gaseous CI3⁺ (cation of: triiodomethyl radical) was studied in ωB97M-V//ωB97X-D3(BJ), where its ground-state spin multiplicity equals 1.
Within ωB97M-V//ωB97X-D3(BJ), gaseous TaEtCl2⁺ (rearranged, cation of: dichloro(ethyl)tantalum) is found to have a ground-state spin multiplicity of 2.